AlN, Pd replacing Al (PdAl), charge +1, spin 1, about C3v symmetry, nucleus: Al with 4 N at 1.87 to 1.93 Å, 3.19 Å from the atom with the most spin, mean of 3 alike
functional: HSE
remark: the isotropic part lacks core polarization
principal ²⁷Al hyperfine value (smallest in size): 2.91 MHz
principal ²⁷Al hyperfine value (middle in size): 3.30 MHz
principal ²⁷Al hyperfine value (largest in size): 4.52 MHz

corundum (Al2O3), defect pair of C replacing O and C replacing O (CO–CO), charge -1, spin 1/2, about C1 symmetry, nucleus: Al with 3 O at 1.79 to 1.84 Å and 2 C at 1.93 to 1.95 Å, 1.95 Å from the atom with the most spin
functional: HSE
remark: the isotropic part lacks core polarization
principal ²⁷Al hyperfine value (smallest in size): -13.7 MHz
principal ²⁷Al hyperfine value (middle in size): -15.2 MHz
principal ²⁷Al hyperfine value (largest in size): 31.9 MHz